## amorphous GaZnO_x (Ga/Zn = 1/1), 13 O atoms (those within 4 Å of the defect) at interstitial H (charge -1; as H on metal; nearest metals Zn at 1.6 Å, Zn at 1.7 Å, Ga at 3.2 Å, Ga at 3.2 Å and Ga at 3.5 Å)
r2SCAN results
remark: not checked against measurements; a learned potential made the glass; usually not the lowest form at this charge; includes a lasting rearrangement of the glass; without the cell's charged background, about 0.2 eV higher per unit of positive charge
site-averaged initial-state O 1s CLBE shift relative to the same sites without the defect: 0.00 eV

## amorphous InGaO_x (In/Ga = 1/5), 13 O atoms (those within 4 Å of the defect) at an O vacancy (charge +2; the missing O was bonded to 3 Ga; nearest metals Ga at 2.0 Å, Ga at 2.0 Å, Ga at 2.3 Å, Ga at 2.8 Å and Ga at 3.0 Å)
r2SCAN results
remark: not checked against measurements; a learned potential made the glass; without the cell's charged background, about 0.2 eV higher per unit of positive charge
site-averaged initial-state O 1s CLBE shift relative to the same sites without the defect: 0.49 eV